Simulation summary

C2H4LiO5P [P21/c]
functional: r2SCAN+rVV10
atomic volume: 9.4 Å³/atom

ordered SrAg$_{2}$In$_{0.5}$Al$_{1.5}$ [P$\bar{4}$m2, tetragonal]
functional: r²SCAN
atomic volume: 22.8 Å³/atom

ordered Ta$_{1.5}$Nb$_{1.5}$Sn [Pmm2, orthorhombic]
functional: r²SCAN
atomic volume: 18.6 Å³/atom

WNb$_{3}$Se$_{2}$S$_{6}$ [Imm2, orthorhombic]
functional: r2SCAN+rVV10
atomic volume: 19.8 Å³/atom

intermetallic Fe$_{2}$NiPd [P4/mmm, tetragonal]
functional: r²SCAN
atomic volume: 12.5 Å³/atom

RbAgFe2Cl8 [C2/m]
functional: r2SCAN+U+rVV10
atomic volume: 28.3 Å³/atom

Mn$_{3}$O$_{5}$F [P2/m, monoclinic]
functional: r2SCAN+U
atomic volume: 9.8 Å³/atom

bismuth copper platinum oxide (Bi$_{2}$CuPtO$_{6}$) [P2$_{1}$/c, monoclinic]
functional: r²SCAN
atomic volume: 13.1 Å³/atom

C14H10CuI2O5 [P-1]
functional: r2SCAN+rVV10
atomic volume: 12.2 Å³/atom

Ti$_{4}$SiN$_{2}$S [P$\bar{6}$m2, hexagonal]
functional: r²SCAN
atomic volume: 12.3 Å³/atom

niobium iron phosphide (NbFeP$_{2}$) [Pnma, orthorhombic]
functional: r²SCAN
atomic volume: 13.9 Å³/atom

V$_{2}$NaO$_{6}$H [C2/c, monoclinic]
functional: r²SCAN
atomic volume: 14.0 Å³/atom

intermetallic Ti$_{3}$NiPd$_{3}$ [C2/m, monoclinic]
functional: r²SCAN
atomic volume: 15.0 Å³/atom

Sc8FeGa3 [P63mc]
functional: r²SCAN
atomic volume: 20.2 Å³/atom

Sc4BiSbN [Cmcm]
functional: r²SCAN
atomic volume: 20.6 Å³/atom

CdS6I2 [C2/m]
functional: r2SCAN+rVV10
atomic volume: 27.8 Å³/atom

ThRhSb [F-43m]
functional: r2SCAN+rVV10
atomic volume: 24.8 Å³/atom

cerium zinc selenide (Ce$_{4}$ZnSe$_{3}$) [Pm$\bar{3}$m, cubic]
functional: r2SCAN+rVV10
atomic volume: 27.4 Å³/atom

scandium zirconium tin nitride (Sc$_{2}$ZrSnN) [P4/mmm, tetragonal]
functional: r²SCAN
atomic volume: 17.8 Å³/atom

Th$_{3}$AsN$_{3}$ [R$\bar{3}$, rhombohedral]
functional: r²SCAN
atomic volume: 21.8 Å³/atom

In$_{5}$I$_{5}$Br [C2/m, monoclinic]
functional: r2SCAN+rVV10
atomic volume: 39.1 Å³/atom

lanthanum nickel iron oxide (La$_{2}$NiFeO$_{6}$) [C2/m, monoclinic]
functional: r2SCAN+U
atomic volume: 11.8 Å³/atom

intermetallic La$_{5}$Fe$_{2}$Ag [I4/mcm, tetragonal]
functional: r²SCAN
atomic volume: 28.8 Å³/atom

In6Br5Cl [Immm]
functional: r2SCAN+rVV10
atomic volume: 29.6 Å³/atom